DFT results

DFT-PBE gives orthorhombic WIrB [#62] a shear modulus of 80.9 GPa and a Young's modulus of 220 GPa. r²SCAN+rVV10 gives monoclinic CsBSe3 [#14] a shear modulus of 9 GPa and a Young's modulus of 23 GPa. r²SCAN+rVV10 predicts that orthorhombic HfTi2N3Cl3 [#41] (spin polarization neglected) has a shear modulus of 22.5 GPa and a Young's modulus of 57.6 GPa. DFT-PBEsol predicts that tetragonal YThFe4Ge4 [#123] has a shear modulus of 73 GPa and a Young's modulus of 189 GPa. DFT-r2SCAN predicts that Sc3In [Pm-3m] has a shear modulus of 44 GPa and a Young's modulus of 107 GPa. DFT-r2SCAN gives tetragonal TaCuAlH [#129] a shear modulus of 50 GPa and a Young's modulus of 136 GPa. r²SCAN+rVV10 gives monoclinic AgHgI3 [#9] a shear modulus of 6 GPa and a Young's modulus of 15 GPa. DFT-r2SCAN predicts that tetragonal Ta3Ge2 [#127] has a shear modulus of 100 GPa and a Young's modulus of 257 GPa. r²SCAN+rVV10 predicts that monoclinic CsAlTi2O6 [#15] has a shear modulus of 38 GPa and a Young's modulus of 100 GPa. DFT-r2SCAN predicts that tetragonal TaZnAl [#91] has a shear modulus of 126 GPa and a Young's modulus of 303 GPa. DFT-r2SCAN gives tetragonal Li2MoO4 [#122] a shear modulus of 22.8 GPa and a Young's modulus of 59 GPa. DFT-r2SCAN gives cubic V2RuOs [#225] (spin polarization neglected) a shear modulus of 105 GPa and a Young's modulus of 281 GPa.